| formula | case | functional | remark | result |
|---|---|---|---|---|
| (Gd,Ce):HfO2, tetragonal P42/nmc, 6.25% Gd plus 3.12% Ce cation-site substitution with compensating vacancies on 1.56% of O sites | 0 GPa, Hf29Gd2CeO63 quasirandom supercell, single configuration | r2SCAN+rVV10 | this method missed its lab check; the tetragonal cell is distorted, and is tetragonal only on average; the cell is held, and may deform if free; linear only in small fields | mean static relative permittivity at constant strain 41.9; smallest principal component of the clamped static dielectric tensor 21.2; intermediate principal static dielectric constant at constant strain 42.7; largest principal low-frequency dielectric constant, clamped (fixed strain) 61.8 |
| calcium-doped ZrO2, monoclinic P21/c polymorph, 3.12% cation-site substitution, 1.56% of O sites vacant as compensation | coherent with the (001) plane of the polar phase at +2% biaxial strain, in its own most stable orientation, one SQS supercell (Zr31CaO63) | LDA | not checked against measurements | mean static relative permittivity at constant strain 19.0; low-frequency clamped dielectric constant normal to the film, long and twofold axes in-plane 21.4; average high-frequency dielectric constant ε_∞ 5.19; smallest principal component of the clamped static dielectric tensor 16.1; intermediate principal static dielectric constant at constant strain 19.5; largest principal low-frequency dielectric constant, clamped (fixed strain) 21.4 |
| monoclinic (P21/c) ZrO2 with Sr on 6.25% of the cation sites and compensating vacancies on 3.12% of the O sites | stress-free, one quasi-random Zr30Sr2O62 cell | LDA | - | mean static relative permittivity at constant strain 19.7; smallest principal component of the clamped static dielectric tensor 16.7; intermediate principal static dielectric constant at constant strain 20.3; largest principal low-frequency dielectric constant, clamped (fixed strain) 22.1 |
| rocksalt MgO with 1 Mg replaced by Ba in a supercell of 16 formula units | stress-free, space group Im-3m, pseudocubic axes a ≤ b ≤ c, single domain at 0 K and fixed strain | LDA | the same calculation in r2SCAN+rVV10 missed its lab check; r2SCAN+rVV10 misses the rise in permittivity seen in real (Be,Mg)O films | isotropic average of the static dielectric tensor 19.9; static κ along the a axis 19.9; static permittivity in the b direction 19.9; static permittivity parallel to the c axis 19.9 |
| charge-compensated La/Si co-doped polar orthorhombic HfO2 (Pca2_1) with La on 6.25% and Si on 3.12% of cation sites and vacancies on 1.56% of O sites | 0 GPa, Hf29La2SiO63 quasirandom supercell, single configuration | LDA | a more distorted form of the stress-free polar phase is lower | mean static relative permittivity at constant strain 22.5; long-axis (a) static dielectric constant, strain-clamped 19.3; static dielectric constant along b at fixed strain 24.7; clamped static relative permittivity along the polar axis c 23.4 |
| tetragonal (P42/nmc) HfO2 with Sn on 6.25% of the cation sites | clamped to the polar phase's (111) plane at 0% biaxial strain, in its own lowest orientation, one quasi-random Hf30Sn2O64 cell | r²SCAN | the same calculation in r2SCAN+rVV10 missed its lab check; the tetragonal cell is distorted, and is tetragonal only on average | mean static relative permittivity at constant strain 53.4; clamped static out-of-plane κ for a fourfold axis about 55° to the film normal 49.8; smallest principal component of the clamped static dielectric tensor 17.2; intermediate principal static dielectric constant at constant strain 63.5; largest principal low-frequency dielectric constant, clamped (fixed strain) 79.4 |
| tetragonal polymorph of ZrO2 (P42/nmc) with titanium replacing 12.5% of the host cations | coherent with the (111) plane of the polar phase at 0% biaxial strain, in its own most stable orientation, one SQS supercell (Zr28Ti4O64) | r2SCAN+rVV10 | this method missed its lab check; the tetragonal cell is distorted, and is tetragonal only on average | mean static relative permittivity at constant strain 48.9; clamped static out-of-plane κ for a fourfold axis about 55° to the film normal 49.1; smallest principal component of the clamped static dielectric tensor 19.2; intermediate principal static dielectric constant at constant strain 61.1; largest principal low-frequency dielectric constant, clamped (fixed strain) 66.4 |
| anatase cell of 8 TiO2 units with 4 Ga and 4 Sb occupying Ti positions | most stable ordering identified (P2/c), optimized at zero stress, undistorted anatase axes labeled so that a ≤ b, single-domain state at 0 K and fixed strain | PBEsol | the same calculation in r2SCAN+rVV10 missed its lab check | isotropic average of the static dielectric tensor 11.1; static κ along the a axis 12.2; static permittivity in the b direction 12.2; static permittivity parallel to the c axis 8.77 |
| Hf0.5Zr0.5O2:Cd (Pca2₁, 9.38% cation-site substitution, 4.69% of O sites vacant for charge balance) | 0 GPa, Zr15Hf14Cd3O61 quasirandom supercell, single configuration | PBEsol | the polar phase is strongly distorted; a more distorted form of the stress-free polar phase is lower; linear only in small fields | mean static relative permittivity at constant strain 30.9; long-axis (a) static dielectric constant, strain-clamped 23.7; static dielectric constant along b at fixed strain 29.8; clamped static relative permittivity along the polar axis c 39.2 |
| SrTiO3 in its perovskite form | film orientation: (110), biaxial strain: -1%, space group: C2/m, axes: pseudocubic with a ≤ b, single domain, fixed strain, 0 K | LDA | the same calculation in r2SCAN+rVV10 missed its lab check; functionals disagree over twofold along one direction; functionals disagree on whether it's polar; omits the quantum motion that keeps real SrTiO3 non-polar | isotropic average of the static dielectric tensor 377; total (electronic + ionic) out-of-plane dielectric constant 403; static κ along the a axis 462; static permittivity in the b direction 476; static permittivity parallel to the c axis 195 |
| perovskite SrTiO3 with 1 La for Sr and 1 Al for Ti in 4 formula units | lowest arrangement found, (001) film clamped to the lattice of SrVO3, space group P2, pseudocubic axes a ≤ b, single domain at 0 K and fixed strain | PBEsol | the same calculation in r2SCAN+rVV10 missed its lab check; for one orientation of the dopants; omits the quantum motion that keeps real SrTiO3 non-polar | isotropic average of the static dielectric tensor 105; total (electronic + ionic) out-of-plane dielectric constant 78.2; static κ along the a axis 76.4; static permittivity in the b direction 161; static permittivity parallel to the c axis 78.2 |
| monoclinic P21/c ZrO2 doped with 9.38% Ce on the cation sites | 0 GPa, Zr29Ce3O64 quasirandom supercell, single configuration | r²SCAN | - | mean static relative permittivity at constant strain 21.4; smallest principal component of the clamped static dielectric tensor 18.2; intermediate principal static dielectric constant at constant strain 22.0; largest principal low-frequency dielectric constant, clamped (fixed strain) 23.9 |